Within r2SCAN meta-GGA, a Zn atom (bonded to 4 O; 3.84 Å from the defect) at an O vacancy (charge 0; the missing O was bonded to 3 Ga; nearest metals Ga at 1.7 Å, Ga at 1.9 Å, Ga at 2.4 Å, Ga at 2.8 Å and Zn at 3.3 Å) in amorphous InGaZnO4 (cooled at 3 K/ps) (remark: such values missed their lab check; a learned potential made the glass) is found to have a quadrupole coupling C_Q of ⁶⁷Zn of -14.3 MHz and a field-gradient asymmetry η of 0.49.